Computed values

r²SCAN gives Ga₄GeSb₂Te in I4̄ a shear modulus of 34 GPa and a Young's modulus of 84 GPa.
r²SCAN+rVV10 predicts that SbPO₂F₆ in P1̄ has a shear modulus of 8 GPa and a Young's modulus of 20 GPa.
r²SCAN+rVV10 gives SnSb₄Te₇ in P3̄m1 a shear modulus of 22 GPa and a Young's modulus of 54 GPa.
r²SCAN gives Rb₂Nb₃F₉ in C2/m a shear modulus of 5 GPa and a Young's modulus of 13 GPa.
r²SCAN predicts that Nb₄₈Si₁₅P in P1 has a shear modulus of 77 GPa and a Young's modulus of 204 GPa.
r²SCAN predicts that Sc₆SbSe₅ in C2/m has a shear modulus of 45 GPa and a Young's modulus of 114 GPa.
r²SCAN predicts that Y5Bi3 in Pnma has a shear modulus of 33 GPa and a Young's modulus of 83 GPa.
r²SCAN gives monoclinic InNbO₄ a shear modulus of 68 GPa and a Young's modulus of 181 GPa.
r²SCAN predicts that Dy₂Ir₂Sn in C2/c has a shear modulus of 40 GPa and a Young's modulus of 109 GPa.
r²SCAN+rVV10 predicts that PbTe₃ in P4/mmm has a shear modulus of 14 GPa and a Young's modulus of 39 GPa.
r²SCAN predicts that TaNi₂Al₅ in I4/mmm has a shear modulus of 97 GPa and a Young's modulus of 241 GPa.
r²SCAN gives LuNiGa₂ in Cmcm a shear modulus of 65 GPa and a Young's modulus of 164 GPa.